DFT results

r2SCAN predicts that TaCu3Se3S (space group #160) has an electron effective mass in the ab plane of 1.1 mₑ and an effective electron mass in the c direction of 1.2 mₑ.

r²SCAN+rVV10 predicts that PuIn2CeSe4 (space group #10) has a me*[100] of 5.0 mₑ, an electron m* (∥ b) of 6.8 mₑ and an out-of-plane (⊥ ab) electron effective mass m* of 37 mₑ.

r2SCAN predicts that AlGaZnO4 (space group #74) has an electron m* (∥ b) of 0.31 mₑ, an effective electron mass in the c direction of 0.32 mₑ and a me*[100] of 0.33 mₑ.

r2SCAN predicts that neodymium hydride oxide (space group #129) has an electron effective mass in the ab plane of 0.50 mₑ and an effective electron mass in the c direction of 0.61 mₑ.